At the MS1 level, a neutral Ni-on-V antisite in Zr2VNi3 (R-3m) (24-atom cell) shows a D(E) averaged from about 0.4 eV below to about 0.4 eV above EF of 1.082 states/eV per atom.
At the TASK level, an ultrathin sheet of rhombohedral SnTiZrS6 (R3) (1 layer) shows an IP of 7.00 eV.
At the SOGGA level, tetragonal Sn4Co3FeLa4N4 (I-42m) (remark: doubtful: it includes the strain energy of another functional's geometry) shows a mixing energy relative to LaCoSnN and LaFeSnN in the P4/nmm structure of 4.824 meV/atom.
At the r²SCAN level, C substituting for S (site 3 of 3) in hexagonal Ga2S3 (P61) (1 in 18) (remark: doubtful) shows a largest on-site spin moment of 1.121 Bohr magnetons.